## Sc₄Hf₃WN₈ [R3̄m]
GGA-PBEsol results
density: 9.56 g/cm³
energy above competing phases: 47 meV/atom
states at Fermi level: 0.27 per eV per atom

## IrGa [P2₁3]
r²SCAN results
density: 15.15 g/cm³
energy above competing phases: 20 meV/atom
cohesive energy: 5.40 eV/atom

## RbHf₂P₃ [P3̄m1]
r²SCAN results
density: 6.53 g/cm³
cohesive energy: 5.07 eV/atom
states at Fermi level: 0.137 per eV per atom

## Sn4SbTe2 [R-3m], no spin
r²SCAN results
density: 6.09 g/cm³
cohesive energy: 3.00 eV/atom
states at Fermi level: 0.268 per eV per atom